Calculated properties

Crystal & Space group & Case & Functional & Ionization energy [eV] \\
\hline
strontium platinum oxide Sr$_{3}$Pt$_{2}$O$_{6}$ & C2/c & (0 1 0) face, outermost layer a half-occupied layer of Pt, subsurface PtO$_{4}$, from the bulk band edges & DFT-r2SCAN & 5.58 \\